crystal, symmetry, system, functional, remark, computed band gap [eV], lab value
americium dioxide (AmO₂), P4₂/mnm, -, r²SCAN-L, doubtful, 0.0, -
15R-silicon carbide, R3m, "[112̄0], [11̄00] shear strain component = +2.25%", AK13, -, 2.6, "unstrained SiC (15R, R3m): band gap 3.0 eV (indirect)"
TiCrAs, P6̄2m, -, hybrid DFT (HSE06), -, 0.0, -
CsRb₂BiO₄, I4̄2m, -, vdW-DF-cx, -, 1.6, -
SiSSe, P2₁/c, "under uniaxial strain of +2% in the [001] direction, other dimensions fixed", rev-vdW-DF2, -, 2.5, -
HfTaNbN₃, P3m1, -, TPSS, -, 0.0, -
TiPtIn, P6₃/mmc, -, hybrid DFT (HSE06), -, 0.0, -
C4H20Cl6Ir2O6, P-1, -, rVV10, -, 1.9, -